Calculated properties

crystal  symmetry  case  theory  remark  result
TiV2Ta3Ge3  Amm2  -  r²SCAN  -  calculated band gap Eg 0.00 eV
Sr5Ga5Si  P-6m2  -  MS-PBEl  doubtful: it includes the strain energy of another functional's geometry  formation energy per atom -0.38 eV atom⁻¹
TiWCoAl6  P2  -  PET-OMat-S (machine-learned potential)  -  volume 15.0 A^3/atom
Sn2SiGe2  #8  -  PET-OMAD-S (machine-learned potential)  -  θD^el 251.5 K
MnAl2Si  #194  -  MACE-MPA-0 (machine-learned potential)  -  volume 13.4 A^3/atom
Sr2TaNbN2O4  #103  pressurized to 7.5 GPa  HSE06  -  volume 12.6 A^3/atom
Ga4BAs4Sb  #160  -  PET-MAD-S 1.6 (machine-learned potential)  -  polycrystalline shear modulus in the Voigt-Reuss-Hill approximation 43.18 GPa; modulus of elasticity (Hill average) 107.0 GPa; elastic constant C11 124.4 GPa; elastic constant C12 39.65 GPa; elastic constant C13 33.27 GPa; elastic constant C33 156.4 GPa
Sc5Sb  #65  pressurized to 0.5 GPa  r²SCAN  -  calculated band gap Eg 0.00 eV
C2H8MnN2O4Te2  #14  pressurized to 8 GPa  HSE06  -  magnetization M 0.26 μB per atom
MnCoBi3  #65  -  r2SCAN+rVV10  -  electronic density of states near the Fermi level (within about 0.2 eV) 0.512 states/eV per atom; spin polarization near the Fermi level -11.51 %; largest local spin magnetic moment μ_spin 4.006 Bohr magnetons
Au4CuSn4  #121  -  HSE06  -  volume 22.1 A^3/atom
Na2LaYS4  #119  -  PBEsol  doubtful  orientationally averaged effective hole mass (harmonic average) 0.823 mₑ